Computed values

- O at an interstitial site in low-density amorphous InGaZnO4, ρ = 5.24 g cm⁻³, at a site where it rests at charge 0 as a peroxide ion, with O bonded to Ga at 1.93 Å, In at 2.14 Å, and O bonded to In at 2.24 Å, Zn at 2.31 Å, In at 2.31 Å: DD-PBE0 (remark: a learned potential made the glass; not checked against measurements, and a related check on crystals missed; a single hole may be bound too weakly; one site in one model) transition level ε(0/-) measured down from the CBM 1.01 eV, transition level ε(-/2-) measured down from the CBM 1.51 eV, transition level ε(0/-) measured from the VBM 2.66 eV, transition level ε(-/2-) measured from the VBM 2.15 eV